Crystal  Theory  Remark  Atomic adsorption energy with respect to the isolated atom (negative means binding) [eV]
isolated W adatom on Ag(111) under 1.5% biaxial compressive strain  DFT-PBEsol  the same calculation in r2SCAN+rVV10 missed its lab check on metal adatoms  -2.695
single Au atom adsorbed on Si(111) with a monolayer of Cl (one atop each top-layer Si atom)  rev-vdW-DF2  the same calculation in r2SCAN+rVV10 missed its lab check on metal adatoms; the adatom is metastable, as it's lower once it enters or rearranges the surface  -0.739
a single V adatom on Rh(111)  DFT-PBEsol  the same calculation in r2SCAN+rVV10 missed its lab check on metal adatoms  -5.960
a single Co adatom on Cu(100) with Sb in a quarter of its top layer  r2SCAN+rVV10  this method missed its lab check on metal adatoms; the adatom is metastable, as it's lower once it enters or rearranges the surface; the added element's arrangement is assumed  -2.930
Al self-adatom on Al(111) with 25 at.% Ga in the outermost layer  r2SCAN+rVV10  this method missed its lab check on metal adatoms; the added element's arrangement is assumed  -2.874